First-principles data

perovskite NaNiF$_{3}$, (100) face, terminated by 2 F, with Na beneath
functional: r2SCAN+U
surface formation energy: 0.81 J m-2

orthorhombic Y$_{2}$Al in Pnma, (001) face, Y-terminated, with Al beneath
functional: DFT-r2SCAN
surface formation energy: 1.29 J m-2

orthorhombic ZrRhZn in Cmcm, (001) face, terminated by half a layer of Zn, with ZrRh beneath
functional: DFT-r2SCAN
surface formation energy: 1.78 J m-2

SrEr2S4 in Pnma, (001) surface, ending in S over S and Sr
functional: DFT-r2SCAN
surface formation energy: 0.73 J m-2